DFT results

VCr₂C₂ (vanadium chromium carbide) (space group Cmcm) was studied in PBEsol, where its mass density equals 6.64 g/cc, its energy above the convex hull of competing phases equals 87 meV atom⁻¹ and its DOS(E_F) equals 0.70 per eV per atom.

cupromolybdite (Cu₃Mo₂O₉) was studied in r²SCAN+U, where its mass density equals 4.50 g/cc and its energy above the convex hull of competing phases equals 9 meV atom⁻¹.

Within r²SCAN+rVV10, BeGeSb₂ (space group I-42d) is found to have a mass density of 5.38 g/cc, an energy above the convex hull of competing phases of 15 meV atom⁻¹ and an E_coh of 3.37 eV atom⁻¹.

Within r²SCAN+rVV10, Er₂SnTe (erbium tin telluride) (space group I4₁/amd) is found to have a mass density of 8.42 g/cc, an energy above the convex hull of competing phases of -12 meV atom⁻¹ and a DOS(E_F) of 0.15 per eV per atom.

CsNdTe₂ (cesium neodymium telluride) (space group R-3m) was studied in r²SCAN+rVV10, where its mass density equals 5.38 g/cc and its energy above the convex hull of competing phases equals -101 meV atom⁻¹.

Nb₃Te₄ (niobium telluride) (space group P6₃/m) was studied in LDA, where its mass density equals 7.56 g/cc, its energy above the convex hull of competing phases equals -27 meV atom⁻¹ and its DOS(E_F) equals 0.52 per eV per atom.

clinopyroxene MgFeSi₂O₆ (space group C2/c) was studied in r2SCAN, where its mass density equals 3.77 g/cc, its energy above the convex hull of competing phases equals 52 meV atom⁻¹ and its E_coh equals 5.93 eV atom⁻¹.

Within r2SCAN, double perovskite Sr₂YSbO₆ is found to have a mass density of 5.69 g/cc, an energy above the convex hull of competing phases of -72 meV atom⁻¹ and an E_coh of 5.67 eV atom⁻¹.

USb (space group Pm-3m) was studied in r2SCAN, where its mass density equals 11.25 g/cc, its energy above the convex hull of competing phases equals 150 meV atom⁻¹, its E_coh equals 4.58 eV atom⁻¹ and its DOS(E_F) equals 0.25 per eV per atom. Experimentally, USb (Fm-3m) has a cohesive energy of 4.82 eV per atom (heats of formation). Experimentally, USb (NaCl type, Fm-3m) has a density of 9.98 g/cm³.

Within r²SCAN+rVV10, CuGeAsS (space group Pca2₁) is found to have a mass density of 5.09 g/cc, an energy above the convex hull of competing phases of 21 meV atom⁻¹ and an E_coh of 3.82 eV atom⁻¹.

TiCrAs (titanium chromium arsenide) (space group P-62m) was studied in PBEsol, where its mass density equals 7.11 g/cc, its energy above the convex hull of competing phases equals -2 meV atom⁻¹ and its DOS(E_F) equals 0.56 per eV per atom.

Within r²SCAN+rVV10, FeTaNb₂Se₁₀ (iron tantalum niobium selenide) (space group Pm) is found to have a mass density of 6.51 g/cc, an energy above the convex hull of competing phases of 15 meV atom⁻¹, an E_coh of 4.57 eV atom⁻¹ and a DOS(E_F) of 0.29 per eV per atom.

Within r²SCAN+rVV10, FeSi-type ruthenium monosilicide (space group P2₁3) is found to have a mass density of 8.29 g/cc, an energy above the convex hull of competing phases of -77 meV atom⁻¹ and an E_coh of 6.41 eV atom⁻¹. As measured, it has a density of 8.25 g/cm³ (FeSi type).

Within r2SCAN, Mn₇AuN₂ (manganese gold nitride) (space group P4/mmm) is found to have a mass density of 7.93 g/cc, an energy above the convex hull of competing phases of -7 meV atom⁻¹, an E_coh of 3.97 eV atom⁻¹ and a DOS(E_F) of 0.28 per eV per atom.

Ba₂NpMoO₆ (barium neptunium molybdenum oxide) (space group I4/m) was studied in r²SCAN+U, where its mass density equals 7.67 g/cc and its energy above the convex hull of competing phases equals -4 meV atom⁻¹.

Within r2SCAN, Ba3Ca2Si2N6 (space group C2/c) is found to have a mass density of 4.69 g/cc, an energy above the convex hull of competing phases of -35 meV atom⁻¹ and an E_coh of 4.95 eV atom⁻¹.